{"compound": "Ca10Ge16B6O51", "space_group": "Pba2", "method": "r2SCAN meta-GGA", "cohesive energy per atom [eV/atom]": 5.62}
{"compound": "full-Heusler Ni2TiSn", "method": "r2SCAN+rVV10", "cohesive energy per atom [eV/atom]": 5.01}
{"compound": "PtAs2", "space_group": "Pa-3", "method": "r2SCAN+rVV10", "cohesive energy per atom [eV/atom]": 4.68}
{"compound": "orthorhombic Al2W3O12", "method": "r2SCAN meta-GGA", "cohesive energy per atom [eV/atom]": 6.43}
{"compound": "frankdicksonite (BaF2)", "experiment": "cohesive energy = 366.7 kcal/mol, or 5.301 eV per atom", "method": "r2SCAN meta-GGA", "cohesive energy per atom [eV/atom]": 5.45}
{"compound": "α-Ce3Al", "method": "r2SCAN+rVV10", "cohesive energy per atom [eV/atom]": 4.38}
{"compound": "tetragonal scheelite BiVO4", "space_group": "I41/a", "method": "r2SCAN meta-GGA", "cohesive energy per atom [eV/atom]": 5.17}
{"compound": "NaYbP2S6", "space_group": "P-1", "method": "r2SCAN meta-GGA", "cohesive energy per atom [eV/atom]": 3.73}